We ran HSE on the In-Fe pair (In_{Ga}–Fe_{Ga}) in wurtzite gallium(III) nitride (space group P6₃mc) (charge 0, spin 5/2, about Cs symmetry, nucleus: Ga with 4 N at 1.94 to 1.95 Å, 3.15 Å from the atom with the most spin, mean of 2 alike) and found that its nuclear quadrupole coupling constant (NQCC) of gallium-69 is 3.08 MHz, its ηQ is 0.49, its net spin within the atom's Voronoi cell is 0.008 electrons, its PAW-sphere s spin population of the atom is 0.002 electrons, its integrated p spin density inside the atomic PAW sphere is 0.004 electrons and its d-orbital spin population in the atom's PAW sphere is 0.003 electrons.